## quartz (silica) [P3221, trigonal], Al_Si-V_O associate, charge -1, atom: O with 1 Si at 1.58 Å and 1 Al at 1.74 Å, 1.7 Å from the defect
r2SCAN ΔSCF results
remark: such values missed their lab check
O 1s XPS chemical shift relative to the defect-free host: -2.43 eV
initial-state O 1s binding-energy shift with respect to the pristine crystal: -2.17 eV
screening contribution to the O 1s binding-energy shift with respect to the pristine crystal: -0.26 eV

## InGaZnO4 (amorphous, quench rate = 3 K/ps), Zn atom (bonded to 4 O; 3.85 Å from the defect) at an O vacancy holding one H (charge +1; as H on metal; the missing O was bonded to 2 In and 1 Ga; nearest metals Ga at 1.8 Å, In at 2.0 Å, In at 2.4 Å, Zn at 3.2 Å and Zn at 3.3 Å)
DFT (r2SCAN) results
remark: such values missed their lab check; a learned potential made the glass
QCC C_Q for Zn-67: -9.7 MHz
asymmetry ηQ of the quadrupole coupling tensor: 0.86

## a-HfO2 with an areal fluorine density of 6.7×10¹⁴ cm⁻², ligand transfer F* + SOCl2 → Cl* + SOFCl, which hands Cl to a top Hf atom (originally bonded to 5 F and 1 O), periodic surface cell, 1.19 nm² in area
r2SCAN+rVV10 results
remark: one patch of a glass that a learned potential made; the surface is metastable, as it has a lower form
chlorine-hafnium distance in the transition-state geometry, for the bond that forms: 2.68 Å
sulfur-fluorine distance in the transition-state geometry, for the bond that forms: 2.50 Å
interatomic S-Cl distance in the activated complex (bond cleaved by the reaction): 2.50 Å
interatomic F-Hf distance in the activated complex (bond cleaved by the reaction): 1.96 Å
lower limit of the imaginary vibrational frequency at the transition state: 133 cm^-1

## the gas-phase dissociative electron attachment e⁻ + Nb(NtBu)(NEt2)2 → Nb(NEt2)2⁻ + NtBu
r2SCAN-D4//ωB97X-D3(BJ) results
remark: not checked against measurements; the double hybrid and the other functionals disagree
reaction threshold energy from thermochemistry at 0 K: 5.08 eV

## cubic ruthenium aluminide [Pm-3m, cubic], suspended (110)-oriented film, 1.9 nm in thickness,, slab of 9 atomic layers, ordered N adlayer (7.9 atoms/nm²) on the top surface, 300 K, transport along [1-10]
DFT (r2SCAN) results
remark: not checked against measurements
ballistic conductance normalised to width: 18.0 G₀/nm
Sharvin conductance per unit area: 0.735 ×10¹⁵ S/m²
ballistic conductance per area normalized to the bulk value: 0.540
ratio of electrical conductivity to that of the bulk for a common constant relaxation time: 0.348

## non-crystalline In–Ga–Zn oxide with [In]:[Ga]:[Zn] = 1:3:6, O atom (bonded to 1 Ga and 3 Zn at 1.90 to 2.02 Å), non-defective cell, melt-quench realization 4
LAK on r2SCAN geometries results
remark: such values missed their lab check; a learned potential made the glass
NQCC C_Q for ¹⁷O: -2.38 MHz

## bare (0001)-oriented β-Si3N4 surface, Hf atom (in Cl3Hf; bonded to 3 Cl, and to 3 N of the surface) of the adsorbed product of the step HfCl4 → HfCl3* + Cl*, surface coverage 0.67 nm⁻²
PBEsol ΔSCF on r2SCAN+rVV10 geometries results
remark: not checked against measurements; the surface is metastable, as it has a lower form; the product may have lower forms; less sure, as electrons probably drifted into a level that the hole pulls down; less sure for a transition metal in a compound
Hf 4f7/2 CLS relative to Hf coordinated to 4 Cl in an isolated HfCl4 molecule: -1.44 eV

## cyclo-C(CHCH)CCCHCHCH adsorbed on Mo(321)
rev-vdW-DF2 results
shortest interfacial C–Mo bond, adsorbate C to surface Mo: 2.15 Å
shortest interfacial H–Mo bond, adsorbate H to surface Mo: 1.98 Å
internal C-H bond length of the adsorbate: 1.16 Å
longest C-C bond length in the adsorbate: 1.48 Å

## adsorbate-free Si(100) with tilted dimers in a p(2×2) arrangement, band of the rock of CH3 bonded to N (mixed with the antisymmetric deformation of CH3 bonded to N; the highest in wavenumber of 3 such; one mode per cell) at the reacting site after the step SiMe3(NMe2) → SiMe3* + NMe2*, computational cell 1.2 nm² in area
r2SCAN+rVV10 results
remark: the product may have lower forms
relative contribution of the named vibration to the band: 57 %

## Ru(0001) with a terrace F density of 4.0 per nm², etch step *RuO2 + *F → RuO2F(g) (the Ru is an adatom, and takes F from the terrace), periodic surface cell, 1.01 nm² in area
r2SCAN+rVV10 results
remark: a structure isn't fully relaxed; the saddle covers only part of the step
ruthenium-fluorine distance in the transition-state geometry, for the bond that forms: 3.03 Å
Ru-F distance at the transition state, a bond that the reaction breaks, shorter of two: 2.04 Å
Ru-F distance at the transition state, a bond that the reaction breaks, longer of two: 3.91 Å
lower limit of the imaginary vibrational frequency at the transition state: 71 cm^-1